{"formula": "Bi8NiSi7O28", "sg": "P1, No. 1", "xc": "r²SCAN", "maximum local magnetic moment [μ_B]": 1.74, "magnetization [T]": 0.04}
{"formula": "Mn5Co6Ga", "sg": "Cmmm, No. 65", "xc": "r²SCAN", "maximum local magnetic moment [μ_B]": 3.02, "magnetization [T]": 1.70, "absolute spin polarisation at the Fermi level [%]": 84, "magnetic energy difference ΔE = E_other − EFM (lowest-energy other order) [meV per magnetic atom]": 32}
{"formula": "VCr2AlB4", "sg": "Pmmm, No. 47", "xc": "r²SCAN", "maximum local magnetic moment [μ_B]": 1.20, "magnetization [T]": 0.00, "absolute spin polarisation at the Fermi level [%]": 0.00, "magnetic energy difference ΔE = E_other − EFM (lowest-energy other order) [meV per magnetic atom]": -28}
{"formula": "SrFeSbO5", "sg": "Pbam", "xc": "r²SCAN", "maximum local magnetic moment [μ_B]": 3.82, "magnetization [T]": 0.00, "magnetic energy difference ΔE = E_other − EFM (lowest-energy other order) [meV per magnetic atom]": -8}
{"formula": "Bi5In2O12", "sg": "C2/m, No. 12", "xc": "r²SCAN", "remark": "the magnetic order is undecided", "maximum local magnetic moment [μ_B]": 0.15, "magnetization [T]": 0.04, "absolute spin polarisation at the Fermi level [%]": 56, "magnetic energy difference ΔE = E_other − EFM (lowest-energy other order) [meV per magnetic atom]": 0.0}
{"formula": "Ruddlesden-Popper Sr3Cr2O7", "xc": "r²SCAN", "maximum local magnetic moment [μ_B]": 1.59, "magnetization [T]": 0.00, "absolute spin polarisation at the Fermi level [%]": 0.00}
{"formula": "Fe2Zn5", "sg": "P4/mbm", "xc": "revTPSS", "remark": "the magnetic order is undecided", "maximum local magnetic moment [μ_B]": 1.84, "magnetization [T]": 0.40, "absolute spin polarisation at the Fermi level [%]": 8, "magnetic energy difference ΔE = E_other − EFM (lowest-energy other order) [meV per magnetic atom]": 5}
{"formula": "nickel(II) phosphate (Ni3(PO4)2)", "sg": "Cmce, No. 64", "xc": "r2SCAN+U", "remark": "the magnetic order is undecided", "maximum local magnetic moment [μ_B]": 1.72, "magnetization [T]": 0.19, "magnetic energy difference ΔE = E_other − EFM (lowest-energy other order) [meV per magnetic atom]": -3}
{"formula": "Hf7NbO16", "sg": "P1, No. 1", "xc": "r²SCAN", "remark": "the magnetic order is undecided", "maximum local magnetic moment [μ_B]": 0.47, "magnetization [T]": 0.04, "magnetic energy difference ΔE = E_other − EFM (lowest-energy other order) [meV per magnetic atom]": 0.0}
{"formula": "HoCoC", "sg": "P42/mmc", "xc": "r²SCAN", "remark": "4f moments left out", "maximum local magnetic moment [μ_B]": 1.32, "magnetization [T]": 0.00, "absolute spin polarisation at the Fermi level [%]": 0.00, "magnetic energy difference ΔE = E_other − EFM (lowest-energy other order) [meV per magnetic atom]": -63}
{"formula": "Nb3Co3C", "sg": "Fd-3m", "xc": "r²SCAN", "maximum local magnetic moment [μ_B]": 1.76, "magnetization [T]": 0.56, "absolute spin polarisation at the Fermi level [%]": 5, "magnetic energy difference ΔE = E_other − EFM (lowest-energy other order) [meV per magnetic atom]": 53}
{"formula": "β-nickel pyroarsenate", "sg": "C2/m, No. 12", "xc": "r2SCAN+U", "maximum local magnetic moment [μ_B]": 1.73, "magnetization [T]": 0.00, "magnetic energy difference ΔE = E_other − EFM (lowest-energy other order) [meV per magnetic atom]": -13}
{"formula": "YCoW2O8", "sg": "P2, No. 3", "xc": "r2SCAN+U", "remark": "the magnetic order is undecided", "maximum local magnetic moment [μ_B]": 2.57, "magnetization [T]": 0.00, "magnetic energy difference ΔE = E_other − EFM (lowest-energy other order) [meV per magnetic atom]": -44}
{"formula": "VAu7", "sg": "Fm-3m, No. 225", "xc": "r2SCAN+rVV10", "maximum local magnetic moment [μ_B]": 2.68, "magnetization [T]": 0.29, "absolute spin polarisation at the Fermi level [%]": 24, "magnetic energy difference ΔE = E_other − EFM (lowest-energy other order) [meV per magnetic atom]": 111}
{"formula": "Fe3CoAl", "sg": "R-3m, No. 166", "xc": "r²SCAN", "maximum local magnetic moment [μ_B]": 2.92, "magnetization [T]": 1.78, "absolute spin polarisation at the Fermi level [%]": 44, "magnetic energy difference ΔE = E_other − EFM (lowest-energy other order) [meV per magnetic atom]": 95}
{"formula": "Y2V3O9", "sg": "P21, No. 4", "xc": "r2SCAN+U", "maximum local magnetic moment [μ_B]": 0.82, "magnetization [T]": 0.22, "magnetic energy difference ΔE = E_other − EFM (lowest-energy other order) [meV per magnetic atom]": 2}
{"formula": "La3Pt2Cu", "sg": "Pnma, No. 62", "xc": "r2SCAN+rVV10", "remark": "the magnetic order is undecided", "maximum local magnetic moment [μ_B]": 0.03, "magnetization [T]": 0.02, "absolute spin polarisation at the Fermi level [%]": 9}
{"formula": "CuSF", "sg": "P-1, No. 2", "xc": "r²SCAN", "maximum local magnetic moment [μ_B]": 0.46, "magnetization [T]": 0.00, "absolute spin polarisation at the Fermi level [%]": 0.00}
{"formula": "CaCrTeO6", "sg": "P-31c", "xc": "r2SCAN+rVV10", "maximum local magnetic moment [μ_B]": 1.63, "magnetization [T]": 0.00, "magnetic energy difference ΔE = E_other − EFM (lowest-energy other order) [meV per magnetic atom]": -1}
{"formula": "Ni3Se8", "sg": "R-3, No. 148", "xc": "r²SCAN", "remark": "the magnetic order is undecided", "maximum local magnetic moment [μ_B]": 1.01, "magnetization [T]": 0.05, "absolute spin polarisation at the Fermi level [%]": 40, "magnetic energy difference ΔE = E_other − EFM (lowest-energy other order) [meV per magnetic atom]": -45}
{"formula": "Na2CrF4", "sg": "P21/c", "xc": "HSE06", "remark": "the magnetic order is undecided", "maximum local magnetic moment [μ_B]": 3.11, "magnetization [T]": 0.51, "magnetic energy difference ΔE = E_other − EFM (lowest-energy other order) [meV per magnetic atom]": 0.0}
{"formula": "KV8O14", "sg": "Pmc21, No. 26", "xc": "r²SCAN", "remark": "the magnetic order is undecided", "maximum local magnetic moment [μ_B]": 1.01, "magnetization [T]": 0.00, "absolute spin polarisation at the Fermi level [%]": 0.00, "magnetic energy difference ΔE = E_other − EFM (lowest-energy other order) [meV per magnetic atom]": -36}
{"formula": "Gd2CoAl4Ge2", "sg": "I4/mmm, No. 139", "xc": "r²SCAN", "maximum local magnetic moment [μ_B]": 7.11, "magnetization [T]": 0.00, "absolute spin polarisation at the Fermi level [%]": 0.00, "magnetic energy difference ΔE = E_other − EFM (lowest-energy other order) [meV per magnetic atom]": -9}
{"formula": "GdHCl2", "sg": "P63/mmc, No. 194", "xc": "r2SCAN+rVV10", "maximum local magnetic moment [μ_B]": 6.83, "magnetization [T]": 0.00, "magnetic energy difference ΔE = E_other − EFM (lowest-energy other order) [meV per magnetic atom]": -4}